We ran DD-PBE0 on HSE06 geometries on a Na atom occupying a Ga lattice site in monoclinic gallia (charge -1, spin 1/2, on the Ga site with 6 O at a mean 2.00 Å, about C1 symmetry, nucleus: Ga with 4 O at 1.81 to 1.90 Å, 1.9 Å from the atom with the most spin) and found that its e²qQ/h for ⁶⁹Ga is 26.7 MHz and its net unpaired spin inside the atomic Voronoi polyhedron is -0.005 electrons. When a complex of a B atom occupying a Ga lattice site and a B atom occupying a Ga lattice site in gallium(III) nitride (GaN) (charge +1, spin 1/2, about C1 symmetry, nucleus: Ga with 4 N at 1.91 to 2.01 Å, 2.01 Å from the atom with the most spin) is calculated with hybrid DFT (HSE06), the e²qQ/h for ⁶⁹Ga is 18.7 MHz, the quadrupole asymmetry parameter is 0.64, the net unpaired spin inside the atomic Voronoi polyhedron is -0.004 electrons, the atomic s spin population ρ_s (PAW sphere) is -0.005 electrons, the p-projected spin magnetization within the atom's PAW sphere is -0.011 electrons and the atomic d spin population ρ_d (PAW sphere) is 0.008 electrons. We ran PBEsol on HSE06 geometries on a S atom occupying an O lattice site in IGZO (InGaZnO4) [P2/m] (Ga and Zn ordered in rows, charge +3, spin 1/2, on the O site with 3 In and 1 Zn at a mean 2.12 Å, about C1 symmetry, nucleus: Ga with 5 O at 1.86 to 2.15 Å, 4.13 Å from the atom with the most spin) (remark: this charge is never the stable one) and found that its e²qQ/h for ⁶⁹Ga is 7.94 MHz and its net unpaired spin inside the atomic Voronoi polyhedron is 0.000 electrons.